DFT results

With RPBE on rescaled r²SCAN geometries, we obtain for a free-standing 0.21 nm thick (110) film of IrAl (Pm-3m) (1 atomic layer) (remark: this method missed its lab check on elements' work functions) a work function Φ of 5.15 eV.

Calculations on a self-supporting film (orientation (100), thickness 0.5 nm) of tetragonal TaP (I4_1md) (3 atomic layers) with DFT-r2SCAN (remark: this method missed its lab check on elements' work functions; magnetic here, unlike the bulk, perhaps spuriously) yield a work function Φ of 4.82 eV.